Simulation summary

At the harmonic transition-state theory on RPBE//rev-vdW-DF2 level, *HCOOH → *HCOO + *H on CO*-precovered Ru(0001), 9.8 CO* nm⁻² (1.02 nm² cell) (remark: any barrier to entering the layer is left out) shows a log10 γ (reaction probability per gas-phase collision with the surface, no blocking by the layer, 300 °C) of -11.6.
According to RPBE//rev-vdW-DF2, the reaction Ir(MeCp)* + O* → Ir(cyclo[C(CH2)CHCHCHCH])* + OH* on Ir(111) (remark: this method puts whole depositions too far uphill) has a reaction energy with each species adsorbed separately of 0.69 eV.
According to PBE0-D3(BJ)/SMD//B3LYP-D4, the aqueous cleavage of the Ga-O bond of Ga(OH)F(H2O)-OGa(OH)2(H2O) (a cluster model of Ga2O3) by acid hydrolysis with H3O⁺ (3 further explicit waters, etchant at 1 mol/L, hydrolysis) (remark: this method missed its lab check; the change with temperature is unreliable; the metal has fewer neighbors than in many solids, so may react far more easily than its film; the metal may hold too few waters; ωB97M-V's barriers on metals are below measured ones; forms with a further bridge, which can be much lower, were left out) has a decadic logarithm of the Eyring–Polanyi rate per bond in s⁻¹ at 80 °C with etchant at 1 mol dm⁻³ of 7.6 and a decadic logarithm of the Eyring–Polanyi rate per bond in s⁻¹ at 160 °C with etchant at 1 mol dm⁻³ of 6.3.
According to HSE06-D3(BJ)//r²SCAN+rVV10, the reaction Zr* + F* + CH4(g) → Zr(CH3)* + HF(g) at a top Zr atom (originally bonded to 6 F) on β-ZrF₄(-111) surface (1.80 nm² cell) (remark: not checked against measurements) has a ΔE of ligand uptake of 2.38 eV.
At the scalar-relativistic r²SCAN level, a homonuclear pair of neutral fluorine atoms in isolation (lowest electronic state found) shows an energy of the highest occupied orbital at an internuclear distance of 0.7 Å of -2.04 eV, an energy of the highest occupied orbital at an internuclear distance of 0.8 Å of -3.63 eV, an energy of the highest occupied orbital at an internuclear distance of 0.9 Å of -5.27 eV, an energy of the highest occupied orbital at an internuclear distance of 1 Å of -6.68 eV, an energy of the highest occupied orbital at an internuclear distance of 1.1 Å of -7.82 eV and an energy of the highest occupied orbital at an internuclear distance of 1.2 Å of -8.71 eV.
According to rev-vdW-DF2//r²SCAN+rVV10, the reaction SiHCl3(g) → SiHCl2* + Cl* (dissociative adsorption; the two halves go to the two atoms of one dimer) at whichever two nearby dimer atoms give the lowest path (bare Ge and bare Ge) on clean germanium (001) surface with a 2×1 reconstruction (2.56 nm² cell) (remark: not checked against measurements) has an adsorption energy before reaction (negative if bound) of -0.38 eV and a reaction energy ΔE, separated reactants → product of -1.36 eV.
According to r²SCAN+rVV10//rev-vdW-DF2, the reaction Mo(N(CH3)2)2* → Mo(CH3NCH2)(N(CH3)2)* + H* on Si-terminated tetragonal MoSi2(112) (remark: the same calculation in rev-vdW-DF2 missed its lab check; the barrier may be too low, as DFT didn't follow the whole path) has a forward activation barrier from the adsorbed reactant of 0.71 eV.
According to r²SCAN+rVV10, the Wulff shape of polar orthorhombic (Pca21) HfO2 (polar axis c, bare, built from the faces (001), (010), (011), (100), (101), (110), (111)) (remark: not checked against measurements) has an area share of the (111) faces of 84 %, an area share of the (100) faces of 7 %, an area share of the (010) faces of 4 %, an area share of the (001) faces of 2 %, an area share of the (110) faces of 0.0 % and an area share of the (011) faces of 3 %.
According to r2SCAN, a vacancy of Al in L12 Al3Sc (space group Pm-3m) (remark: not checked against measurements) has a minimum principal component of the elastic dipole tensor (positive = expansive) of -1.1 eV, an intermediate eigenvalue of the elastic dipole tensor (positive for lattice expansion) of -1.1 eV and a largest eigenvalue of the defect force-dipole tensor (positive when the defect expands the lattice) of 0.8 eV.
According to transition-state theory on CCSD(T)//ωB97M-V, the gas-phase reaction Zr(MeCp)2Me(OMe) + NH3 → Zr(MeCp)2Me(NH2) + MeOH (remark: not checked against measurements; the saddle lies below the separated products; the barrier from the reactants' complex may be much higher) has a log10 k_eff (s⁻¹) per molecule at 100 Pa co-reactant pressure and 200 °C of -5.9, a log10 k_eff (s⁻¹) per molecule at 100 Pa co-reactant pressure and 300 °C of -4.6 and a log10 k_eff (s⁻¹) per molecule at 100 Pa co-reactant pressure and 400 °C of -3.8.
According to r²SCAN+rVV10, MoO2Cl2 adsorbed on a full inhibitor layer of (dimethylamino)trimethylsilane (bound by SiMe3(NMe2) + H* → SiC3H9* + C2H7N; 2.5 per nm²), less one molecule per cell, on amorphous Si2N2O with 1.7 NH2, 3.4 OH and 3.4 NH per nm² (1.18 nm² cell) (remark: not checked against measurements; one patch of a glass that a learned potential made; the slab has a lower form) has a molecular ΔE_ads (negative for binding) of -1.17 eV.
According to r²SCAN+rVV10, a free-standing rutile (P42/mnm) SnO₂(100) slab with 6 cation layers (2×1 cell, with 2 HF taken up on each face per 30 Å² cell) (remark: not checked against measurements) has an average bond length in cation layer 1 from the surface (averaged over both surfaces) of 2.043 Å, an average bond length in cation layer 2 from the surface (averaged over both surfaces) of 2.061 Å and an average bond length in cation layer 3 from the surface (averaged over both surfaces) of 2.060 Å.
According to r2SCAN, an interstitial P atom (Pᵢ) in β-carborundum (remark: the guest may have taken a host atom's site) has a Q_Bader(P), q = +5 of 2.46 e and a Q_Bader(P), q = +3 of 1.46 e.
At the PBEsol on rescaled r²SCAN geometries level, an isolated [10-10] nanowire with a diameter of 1.19 nm, made of tungsten monocarbide (WC) (space group P-6m2, #187) (54 atoms per repeat, as W27C27) (remark: not checked against measurements) shows an energy per atom relative to the bulk crystal at 0 K of 1.011 eV per atom and an excess energy normalized by the nominal surface area at 0 K of 4.66 J/m^2.
At the r²SCAN+rVV10 level, the band of the O-H stretch of hydrogen-bonded OH bonded to Si (the lower in wavenumber of 2 such; one mode per cell) at the reacting site before the step O-H* + O-SiCl3* → (O)2SiCl2* + HCl (earlier: SiCl4 binds at O-H and loses Cl as HCl) on amorphous SiO2 with 4.1 OH per nm² (1.5 nm² cell) (remark: one small patch, and a learned potential made the glass) shows an average bond length for the stretching mode of 0.976 Å, a Cartesian interatomic force constant along the bond of 41.9 eV/Å² and a hydrogen-bonded H···O separation of 1.69 Å.
At the r2SCAN level, a Ga atom (with a share of the trapped electrons; neighbours O at 2.01, 2.04, 2.05 and 2.13 Å; nearest metal Zn at 2.69 Å; 1.56 Å from the defect) at an O vacancy (charge 0; the missing O was bonded to 2 Ga and 1 Zn; nearest metals Zn at 1.5 Å, Ga at 1.6 Å, Ga at 2.3 Å, Ga at 2.5 Å and Ga at 3.4 Å) in amorphous In-Ga-Zn-O (In:Ga:Zn = 2:1:1) (remark: a learned potential made the glass) shows a s-electron gain inside the atomic sphere vs. the same atom with no defect of 0.12.
At the HSE06 level, a-SiO₂/a-InGaZnO₄ interface with a nearby oxygen vacancy (6.4 Å into the amorphous InGaZnO4 from interface 1, at a site bonded to 1 Ga + 1 In + 1 Zn) (remark: one site in one model; one charge is only metastable; the glass itself may hold the carrier; a nearby site is lower; a lower state of another sort isn't counted; a lower structure may be missing; this method missed its lab check; includes rebonding) shows an unrelaxed trap level (+1 → +2, initial-state geometry) above the valence band top of amorphous InGaZnO₄ of 1.24 eV, an energy gained by relaxing the defect in charge state +2 from the geometry of charge state +1 of 1.86 eV and a configuration coordinate displacement ΔQ for the +2/+1 transition of 15.5 amu^½ Å.
At the r²SCAN+rVV10 level, layered hexagonal GaN alloyed with Mg and Si (8.33% and 8.33% of the cation sublattice, respectively), flat layers imposed (stress-free, one quasi-random Ga40Mg4Si4N48 cell) (remark: not checked against measurements) shows an energy difference from the wurtzite phase, E − E_wurtzite of 440.6 meV per formula unit.
At the HSE06 on r²SCAN geometries level, an O atom (neighbours Ga at 1.98 Å (which has 4 O), Zn at 2.01 Å (4 O), In at 2.09 Å (5 O), Zn at 2.22 Å (5 O); 2.31 Å from the defect) at an O vacancy holding one H (charge -1; as H on metal; the missing O was bonded to 2 In and 1 Ga; nearest metals In at 1.4 Å, In at 2.1 Å, Ga at 2.7 Å, Ga at 3.2 Å and Zn at 3.2 Å) in underdense amorphous InGaZnO₄ of density 5.53 g/cm³ (remark: such values missed their lab check; a learned potential made the glass; it may ionize in a larger cell; metals trap two of the electrons, and in HSE06 such forms are almost never as stable as charge +1; the sign means little, as η is near 1) shows an oxygen-17 quadrupolar coupling C_Q of 3.77 MHz and an EFG asymmetry parameter η of 1.
According to ωB97M-V//ωB97X-D3(BJ), gaseous PdOBr (name: bromooxopalladium) (remark: spin-contaminated) has a Br 4p weight in the hole orbital created by vertical ionization of 92 %, a Pd 4d weight in the hole orbital created by vertical ionization of 6 % and a root-mean-square orbital radius r_rms of the electron removed by vertical ionization of 1.4 Å.
According to rev-vdW-DF2//r²SCAN+rVV10, the reaction Mo(NtBu)2(NMe2)2 → MoC12H30N4* (in which the surface's N-Si bond parts; Mo(NtBu)2(NMe2)2 = bis(tert-butylimido)bis(dimethylamido)molybdenum) on amorphous Si₃N₄ surface with 4.3 NH₂ nm⁻² and 4.3 NH nm⁻² (2.33 nm² cell) (remark: r2SCAN+rVV10 missed its lab check on barriers; its edge-sharing tetrahedra may be unusually reactive; one patch of a glass that a learned potential made; the slab has a lower form) has a reaction barrier from the adsorbed state of 1.35 eV and a transition-state energy relative to the separated reactants of 0.42 eV.
At the rev-vdW-DF2 level, solid Al(thf)Br3 (molecular crystal, space group P21, an ordered model of a disordered crystal) (remark: this method missed its lab check on differences between like compounds) shows a vibrational zero-point energy of the vapour relative to the solid of -0.7 kJ mol⁻¹.
At the r²SCAN+rVV10 level, a free-standing (101) slab of polar orthorhombic (Pca21) Hf₀.₅Zr₀.₅O₂ with 5 cation layers (polar axis c, Hf and Zr in alternate planes, bare) (remark: not checked against measurements; it may have no barrier to the lower form; only metastable) shows a polar displacement ratio u_mid/u_bulk (mid-film component along u_bulk) of 50 %, a magnitude of the in-plane cation–anion polar displacement at the film center of 0.146 Å and a cation off-centring towards the positive face, measured relative to the anions at the film centre of 0.063 Å.
According to HSE06, the Si–vacancy complex (SiGa–VGa) in CuAu-type InGaAs₂ (an ordered alloy, in its lowest form at each charge) (remark: not checked against measurements) has a lowest eigenvalue of the elastic dipole tensor in charge state -1, with the Fermi level at the VBM (positive for lattice expansion) of -9.1 eV, an elastic dipole tensor, middle principal component, q = -1, EF at VBM, positive if the defect expands the lattice of -6.5 eV and an elastic dipole tensor, max. principal value (q = -1, EF at VBM, > 0 for expansion) of -4.0 eV.